We ran r2SCAN on NiPd2 [#62] and found that its ΔE_f is 0.01 eV per atom. We ran r2SCAN+rVV10 on In2Bi [Cmcm] and found that its mean atoms-in-molecules (AIM) basin volume for In is 26.2 Å^3 and its mean atoms-in-molecules (AIM) basin volume for Bi is 33.0 Å^3. When BaV2(P2O7)2 [#2] is calculated with r2SCAN+U, the per-atom electron population of the occupied O(2p) states is 5.0 and the band center ε_2p − E_VBM of occupied O states is -4.65 eV. When Li4(O2)9 [#14] is calculated with HSE06, the highest O on-site moment magnitude within atom-centered spheres is 0.57 μ_B. When CsYPuBr6 [P-31c] is calculated with r2SCAN+U, the VBM offset between the two spin channels is 4.19 eV and the energy separation between the spin-up and spin-down conduction band minima is 0.12 eV. When Zr4Cu [I4/m] is calculated with r2SCAN, the density of electronic states at ε_F is 1.11 per eV per atom. We ran r2SCAN on YPtCuIn [#216] and found that its calculated band gap E_g is 0.00 eV. We ran r2SCAN+rVV10 on La8PTe4S3 [R-3m] and found that its volume is 29.6 A^3/atom. We ran r2SCAN on Y2WO4(TeO3)2 [#15] and found that its principal component of the electric field gradient at the yttrium site is -3.03 ×10²¹ V/m², its asymmetry parameter of the electric field gradient at Y is 0.74, its principal component of the electric field gradient at the tungsten site is -44.1 ×10²¹ V/m², its asymmetry parameter of the electric field gradient at W is 0.04, its principal component of the electric field gradient at the tellurium site is -44.6 ×10²¹ V/m² and its asymmetry parameter of the electric field gradient at Te is 0.08. We ran r2SCAN on PdAuO2 [#194] and found that its spectral position of the reflectivity minimum is 700 nm and its minimum reflectance of the dip is 24 %. We ran r2SCAN on Y3Pt4Zn2 [#12] and found that its Re ε_r at 633 nm wavelength is -2.5 and its absorptive part ε_2 of the complex permittivity for 633 nm light is 16. When V6MoGe2 [#12] is calculated with r2SCAN, the second-order elastic constant C44 is 89.6 GPa, the second-order elastic constant C55 is 107 GPa, the second-order elastic constant C66 is 97.9 GPa, the second-order elastic constant C15 is 5.3 GPa, the second-order elastic constant C25 is 0.3 GPa and the second-order elastic constant C35 is -14.3 GPa. When WMoSe4 [#35] is calculated with r2SCAN+rVV10, the avg. Bader charge (W) is 1.18 e, the avg. Bader charge (Mo) is 1.05 e and the avg. Bader charge (Se) is -0.56 e. We ran r2SCAN on Pd5Au7 [C2/m] and found that its volume is 16.4 A^3/atom. When Pt3B [#17] is calculated with r2SCAN, the bulk modulus K is 249 GPa. We ran r2SCAN on Zn3GaAl [#186] and found that its density of electronic states at ε_F is 0.29 per eV per atom.